Simulation summary

In5AgSe8 (P-42m), indium vacancy (V_In), 1b position, fractional coordinates 0.5, 0.5, 0.5 by r2SCAN+rVV10 with HSE06 band edges (remark: further charges may be stable) → no. of unpaired electrons for defect charge -1 0.00, no. of unpaired electrons for defect charge -2 1, no. of unpaired electrons for defect charge -3 0.00
Ti3GeN (Cmcm), (001) surface, ending in Ti over N by r2SCAN → work function Φ 3.5 eV
C12H10Dy2O16 (P-1), self-trapped hole by r2SCAN+rVV10 → self-trapping energy EST 1.04 eV, energy level above the valence band maximum 2.92 eV, lattice distortion energy 1.88 eV
NpCaBr6 (C2/m) by r2SCAN+rVV10 → ΔEf -1.9 eV per atom
sulvanite (VCu3S4), silicon at the vanadium position (Si_V) by r2SCAN with HSE06 band edges → no. of unpaired electrons for defect charge 0 1, no. of unpaired electrons for defect charge -1 0.00
(001)-oriented TiCaF5 surface (C2/c), half a layer of CaF termination above F by r2SCAN+U → specific surface energy 0.8 J/m2
PbPuTiO6 (P-31c) by r2SCAN → ΔEf -2.5 eV per atom
Ga0.933Ru0.067P (F-43m), random alloy by r2SCAN → average Ga–P nearest-neighbor distance 2.36 Å, average Ru–P nearest-neighbor distance 2.26 Å